Simulation summary

At the LDA level, ordered Sn$_{0.25}$Si$_{0.25}$Ge$_{0.5}$ (P-4m2, No. 115) shows an energy of mixing from SiGe and SnGe in the F-43m structure of 38.88 meV/atom.